Calculated properties

[r²SCAN] N in place of Si at the interface of SiO2 on Si(001), model with a dimer, 1.69×10¹⁴ per cm² (remark: another sort of site lies lower; energies inside the oxide are probably several eV too high; a lone dopant may differ; an idealized interface; this method failed its lab check): interstitial site energy in the bulk-like region of Si, referenced to the main interfacial site = 0.93 eV, energy of the substitutional solute deep inside the Si region, relative to the primary interface site = 1.11 eV, E(Si site, 6th atomic layer of Si) − E(main interface site) = 1.08 eV, energy at the substitutional site in the third Si atomic layer relative to the main interface site = 0.75 eV, energy at the substitutional site in the second Si atomic layer relative to the main interface site = 0.00 eV, energy on the substitutional site in the first atomic layer of Si relative to the main interface site = 1.64 eV
[HSE06 + SOC] Mg₀.₉₃₇₅Zn₀.₀₆₂₅Se/ZnTe₀.₅Se₀.₅ heterojunction, strained to InP (001): Ec(ZnSe₀.₅Te₀.₅) - Ec(Zn₀.₀₆₂₅Mg₀.₉₃₇₅Se) = -0.074 eV, Ev(Zn₀.₀₆₂₅Mg₀.₉₃₇₅Se) - Ev(ZnSe₀.₅Te₀.₅) = -1.387 eV, calculated Eg(Zn₀.₀₆₂₅Mg₀.₉₃₇₅Se) = 3.398 eV, calculated Eg(ZnSe₀.₅Te₀.₅) = 1.938 eV
[r²SCAN+rVV10 with HSE06 band edges] trigonal Er₂O₂Se(01-11)/tetragonal BiOF(001) heterostructure (remark: 4f levels left out): Ev(Er₂O₂Se) - Ev(BiOF) = 2.91 eV
[r²SCAN] film of HfNi₂Ga on α-Ga₂O₃(0001): interface energy E_int = -1.09 J m⁻²
[r²SCAN+rVV10 with HSE06 band edges] tetragonal CuBSe₂(103)/monoclinic Ta₂O₅(100) heterostructure: Ev(CuBSe₂) - Ev(Ta₂O₅) = 3.43 eV, Ec(CuBSe₂) - Ec(Ta₂O₅) = 1.09 eV
[r²SCAN+rVV10] cubic ZrRu(110) deposited on β-Ag₂MoO₄(110) (remark: this method failed a lab check: work of separation): work of separation = 3.25 J m⁻²
[r²SCAN with HSE06 band edges] film of YC₂ on BP(001) (remark: this method failed its lab check): n-type Schottky barrier = 0.80 eV, p-type Schottky barrier = 1.15 eV
[r²SCAN+rVV10 with HSE06 band edges] graphite contact to 1L-α-In₂Se₃ (tetrahedral In down) (remark: this method failed a lab check: a barrier's change between two contacts, against spectra): n-type Schottky barrier = 0.523 eV, p-type Schottky barrier = 1.015 eV
[r²SCAN+rVV10] cubic Sr₃SnO(110) deposited on cubic InAs(110): closest atomic contact across the interface = 2.74 Å, interface dipole potential = -2.30 eV
[r²SCAN] Pd5B2 on AlGaN2(000-1): interface energy E_int = 1.77 J m⁻²
[HSE06] S substituting for Ge or Si at the NiSi₀.₅Ge₀.₅(010)/Si₀.₅Ge₀.₅(001) interface, 1.62×10¹⁴ per cm² (remark: a lone dopant may differ; an idealized interface; the same calculation in r2SCAN failed its lab check): energy for Ge-site substitution in the Si₀.₅Ge₀.₅ interior with respect to the main interfacial site = 1.54 eV, site energy for Ge-site substitution in the third atomic plane of Si₀.₅Ge₀.₅ (referenced to the main interfacial site) = 0.82 eV, energy on the Si site in the first atomic layer of NiSi₀.₅Ge₀.₅ relative to the main interface site = -0.05 eV, energy at the Ge site in the second atomic layer of NiSi₀.₅Ge₀.₅ relative to the main interface site = 0.00 eV, energy for Ge-site substitution in the NiSi₀.₅Ge₀.₅ interior with respect to the main interfacial site = 0.64 eV
[r²SCAN with HSE06 band edges] film of Ni₂Si on N-terminated diamond(111) (remark: this method failed its lab check): n-type Schottky barrier = 0.87 eV, p-type Schottky barrier = 4.43 eV